Calculated properties

formula  system  functional  remark  vertical emission energy for radiative electron capture at charge state +2 [eV]
monoclinic hafnium dioxide  vacancy–La complex (VO–LaHf), on the O site with 3 Hf neighbours at a mean 2.08 Å, net spin 1 μB at charge +2 and 0 μB at charge +1  DFT-HSE06  such energies were too low in their lab check  4.08